{"compound": "LaPdZnGe2", "space_group": "I-4m2", "system": "-1% biaxial strain in the (110) plane", "method": "DFT-PBEsol", "lowest ω_opt(Γ) (< 0 if imaginary) [1/cm]": 35.64}
{"compound": "MgZn5Te6", "space_group": "P3m1", "system": "+1.6% (10-10) biaxial strain", "method": "DFT-PBEsol", "lowest ω_opt(Γ) (< 0 if imaginary) [1/cm]": 22.63}
{"compound": "CaAgPO4", "space_group": "I-4", "method": "DFT-PBEsol", "lowest ω_opt(Γ) (< 0 if imaginary) [1/cm]": 64.30, "mean clamped-ion dielectric constant": 2.854, "n∞ (orientational average)": 1.690, "optical anisotropy Δn (ne − no)": -0.015}
{"compound": "Zr2AgAl3", "space_group": "R-3m", "method": "EAM (force field)", "lowest ω_opt(Γ) (< 0 if imaginary) [1/cm]": 82.18}
{"compound": "hexagonal Ni3Sn", "system": "+1.6% (0001) biaxial strain", "method": "DFT-HSE06", "lowest ω_opt(Γ) (< 0 if imaginary) [1/cm]": 92.91}
{"compound": "Mg3WN3", "space_group": "Cmcm", "method": "DFT-PBEsol", "lowest ω_opt(Γ) (< 0 if imaginary) [1/cm]": 106.9}
{"compound": "RbCl2F", "space_group": "P4/mmm", "system": "+1% uniaxial deformation along [100]", "method": "DFT-PBEsol", "lowest ω_opt(Γ) (< 0 if imaginary) [1/cm]": 48.46}
{"compound": "CrIr", "space_group": "Pmma", "method": "AM05", "lowest ω_opt(Γ) (< 0 if imaginary) [1/cm]": 109.6}